## clean Cu(100), surface Cu atom (bonded to 8 Cu, and to N of the adsorbate; 0.2 Å above the adsorbate-free surface's top heavy atom; one of 3 alike) beside the adsorbed product of the step N2H4 → NHNH2* + H* (N2H4 dissociates at a bond to H), coverage 0.99 per nm²
RPBE ΔSCF on r2SCAN+rVV10 geometries results
remark: the product may have lower forms
Cu 2p3/2 BE (vs. EF, one-point calibration to experiment): 932.50 eV
copper 2p3/2 core-electron binding energy shift (ΔCEBE) from the same level in the substrate: -0.31 eV